Crystal & Space group & System & Theory & Remark & Result \\
\hline
SiMeCl3 adsorbed on bare Si(100), with buckled dimers (p(2×2)) & - & coverage 0.85 per nm², intact & r2SCAN+rVV10 & at best metastable, as a reacted form is lower in r2SCAN+rVV10 & surface deformation energy 0.01 eV; molecular deformation energy on adsorption 0.01 eV; interaction energy between the distorted adsorbate and distorted surface -0.50 eV; nonlocal dispersion component of E_ads -0.31 eV \\
bare W(110) & - & reaction HfCl4 → HfCl3* + Cl* at a full inhibitor layer of 1,2-ethanedithiol (bound by ethanedithiol → C2H4* + 2 S* + H2; 2.0 per nm²), 1.48 nm² cell & r2SCAN+rVV10 & not checked against measurements; an unconfirmed saddle; the inhibitors move aside, over an unknown barrier & ETS − E(separated reactants) -1.04 eV; activation energy from the adsorbed state 0.11 eV; ΔETS, inhibited minus uninhibited surface, each at its best site 1.98 eV \\
elementary step NH3* + F* → NH2* + HF* on hexagonal MoSi2(10-11) with Si termination & - & - & RPBE//rev-vdW-DF2 & - & transition-state energy relative to the separately adsorbed reactants 1.20 eV \\
Ru(Me-amd)2(CO)2 adsorbed on Ru(10-11) & - & Me-amd: N,N'-dimethylacetamidinate & rev-vdW-DF2 & some starts fell apart, so it may be short-lived & shortest adsorbate-surface Ru-Ru bond length 2.75 Å; shortest interfacial N–Ru bond, adsorbate N to surface Ru 2.06 Å; shortest interfacial C–Ru bond, adsorbate C to surface Ru 2.03 Å; longest intra-adsorbate Ru-N bond length 2.17 Å; longest intra-adsorbate C-N bond length 1.49 Å; length of the longest C-C bond within the adsorbed species 1.53 Å \\
beta-Ga2O3 & C2/m & vacancy of Ga, charge -2, spin 1/2, on the Ga site with 4 O at a mean 1.84 Å, about Cs symmetry, nucleus: O with 2 Ga at 1.98 Å, with the most spin & PBEsol on HSE06 geometries & the state is in doubt & isotropic hyperfine parameter a for ¹⁷O -26.0 MHz; ¹⁷O dipolar hyperfine coupling T (A∥ = a_iso + 2T) -109 MHz; e²qQ/h for ¹⁷O -10.8 MHz; spin density integrated over the atom's Voronoi cell 0.755 electrons \\
Ir(111) slab with an AlF adsorbate layer & - & 1.03 nm² cell & r2SCAN+rVV10//rev-vdW-DF2 & not checked against measurements & average binding energy per adsorbate at 14.5 per nm², with negative meaning bound -3.83 eV; average binding energy per adsorbate at 15.5 per nm², with negative meaning bound -3.65 eV \\
gaseous W(CO)3 & - & name: tricarbonyltungsten & ωB97X-D3(BJ) & - & W(center)–C(ligand) distance 1.914 Å; C–W–C angle 86 ° \\
zinc-blende InAs & F-43m & C on As's site, charge -1, no free-carrier scattering & PBEsol (partly with r2SCAN force constants) + T-matrix and Boltzmann transport & the same calculation in r2SCAN missed its lab check on dopants that give free carriers; the defect's scattering is probably a little low; the host's gap nearly or wholly closes in this functional & defect density threshold for 10% suppression of κph at T = 300 K 2.5e+19 cm⁻³; defect density threshold for 50% suppression of κph at T = 300 K 4.6e+20 cm⁻³ \\
amorphous HfO2 surface bearing 6.7 OH groups per nm² & - & reaction HfCl4 → HfCl3* + Cl*, 1.19 nm² cell, gas at 10 Pa & transition-state theory on HSE06-D3(BJ)//r2SCAN+rVV10 & r2SCAN+rVV10 missed its lab check on sticking probabilities; one patch of a glass that a learned potential made & log10 of the first-order rate constant for reaction of the adsorbed species, in s⁻¹, at 250 °C 5.4 \\
the reaction MoCp(CO)* → Mo(CO)* + (Cp)* on Mo(321) & - & - & optB88-vdW//rev-vdW-DF2 & the same calculation in rev-vdW-DF2 missed its lab check; the barrier may be far too high, as the path may not begin at the reactant's lowest pose; DFT didn't follow the whole path & activation barrier relative to the adsorbed reactant 0.98 eV \\
free-standing TiO2 in the rutile structure (P42/mnm, (110) slab, thickness = 4 cation layers) & - & 2×1 cell, with 2 HF taken up on each face per 38 Å² cell & one-shot HSE06 on r2SCAN+rVV10 orbitals and geometries & not checked against measurements; sensitive to the arrangement of H; one-shot gaps come out too wide in this compound; the k-mesh can miss a band edge & mean of the top- and bottom-surface EAs 4.07 eV; calculated bandgap energy (counting any surface states) 4.0 eV \\
cyclo[C(CF3)CHC(CF3)OSiO] adsorbed on Rh(211) & - & - & optB88-vdW//rev-vdW-DF2 & the same calculation in rev-vdW-DF2 missed its lab check & formation energy w.r.t. HF(g), CH4(g), H2O(g), SiH4(g) and H2(g) 4.96 eV \\
cubic gallium arsenide & - & arsenic vacancy defect (Vac_As), charge 0, spin 1/2, about Cs symmetry, nucleus: Ga with 4 As at 2.45 to 2.46 Å, 4.14 Å from the atom with the most spin, mean of 2 alike & HSE & this charge is never the stable one & spin density integrated over the atom's Voronoi cell 0.027 electrons; net s-electron spin within the atom's projector augmented-wave sphere 0.009 electrons; p-projected spin magnetization within the atom's PAW sphere 0.012 electrons; d-orbital spin population in the atom's PAW sphere 0.003 electrons \\
ZrTi2H4 & Fd-3m, No. 227 & r2SCAN structure & LAK & its Fermi surface is small, so slight doping could change this greatly & ρ₀ × λ, isotropic constant electron mean free path 254 ×10⁻¹⁶ Ω m² \\
Ta(CH3CH(CH2)CH3)(CH3)3Cl* + H* → Ta(CH3)3Cl* + CH3CH(CH3)CH3* on the Al-terminated Al3Ta(110) surface & - & - & optB88-vdW//rev-vdW-DF2 & this method puts whole depositions too far uphill & ΔE_rxn (species adsorbed separately) -1.69 eV \\
V2AlC & P63/mmc & Ru migration by the interstitial mechanism & r²SCAN & not checked against measurements & in-plane migration barrier, (001) plane 0.42 eV; upper bound on the 3D migration barrier 6.32 eV; transition-state solution energy of Ru, highest saddle, vs. elemental bulk Ru 3.38 eV \\
SiO2(0001) (α-quartz, 9.7 geminal SiOH/nm²) & - & ordered monolayer of the aminosilane C16H37NSi (O-H* + R-SiMe2(NMe2) → O-SiMe2R* + HNMe2, R = dodecyl), 3.25 molecules per nm², 2 per cell & optB88-vdW on rev-vdW-DF2 geometries & not checked against measurements & reaction energy per molecule relative to the uncoated surface and gas-phase molecules (negative = favorable) -1.52 eV \\
CuAu-I ordered InGaAs2 & - & indium vacancy defect paired with interstitial hydrogen (Vac_In–H_i), an ordered alloy, in its lowest form at each charge & HSE & it may have changed its form; not checked against measurements & E_form(ε_biax = +2%) − E_form(ε_biax = 0), (001) plane, q = 0 102 meV \\
wurtzite GaN & P63mc & Sb on N's site, net spin 2 μB at charge +2 and 1 μB at charge +1 & HSE06 + one-dimensional multiphonon theory & the spin is unsure; from an extrapolated curve; such values missed their lab check badly, and real capture can be far faster & direct nonradiative multiphonon hole capture cross section at T = 300 K, initial charge state +1 1.2e-16 cm²; direct nonradiative multiphonon hole capture cross section at T = 150 K, initial charge state +1 2.6e-17 cm²; direct nonradiative multiphonon hole capture cross section at T = 450 K, initial charge state +1 2.2e-16 cm²; direct multiphonon hole capture coefficient at 300 K for the defect in charge state +1 1.2e-09 cm³/s; local Arrhenius activation energy of the cross-section for capturing a hole at charge +1, near 300 K 0.05 eV \\
bare monoclinic-phase ZrO2 (-111) substrate & - & C atom (in C4F4; bonded to 2 C and F) of reacted hexafluorobutadiene (split into C4F4 (on O and Zr) and 2 × F (on Zr)), coverage 0.75 per nm² & r2SCAN ΔSCF on r2SCAN+rVV10 geometries & not checked against measurements; other products may be lower & core-level C 1s binding-energy shift (relative to C bonded to 2 C and F in gaseous C4F6) -1.76 eV; initial-state part of the C 1s shift (relative to C bonded to 2 C and F in gaseous C4F6) -0.02 eV; final-state (screening) part of the C 1s shift (relative to C bonded to 2 C and F in gaseous C4F6) -1.74 eV \\
product complex in the MoO2Cl + SiCl4 abstraction channel of the gas-phase MoO2Cl2 + SiCl3 reaction & - & doublet & PW6B95-D3(BJ)//ωB97X-D3(BJ) & not checked against measurements & H_rel (298 K, separated reactants as zero) -70.0 kJ mol⁻¹ \\
the reaction CoCl* + H* → Co* + HCl* on Co/Si-terminated CoSi(100) & - & - & RPBE//rev-vdW-DF2 & the saddle is mainly another motion than the bond's breaking & transition-state energy relative to the separately adsorbed reactants 1.70 eV \\
*CH3C(CH2)CH3 → *CH3C(CH2)CH2 + *H on theta-CuAl2(001) (Al-terminated) & - & - & optB88-vdW//rev-vdW-DF2 & the same calculation in rev-vdW-DF2 missed its lab check & activation barrier relative to the adsorbed reactant 1.19 eV; ETS − E(gas-phase reactant) 0.15 eV \\
near-surface N diffusion into the Al-terminated RuAl(100) slab & - & 1.4 N atoms/nm², from its most stable site on the surface to that up to 2.15 Å deep & r2SCAN+rVV10 + harmonic transition-state theory on rescaled rev-vdW-DF2 geometries and vibrations & not checked against measurements & decimal logarithm of the rate constant k in reciprocal seconds at 200 °C -20.4; decimal logarithm of the rate constant k in reciprocal seconds at 300 °C -14.6; decimal logarithm of the rate constant k in reciprocal seconds at 400 °C -10.5 \\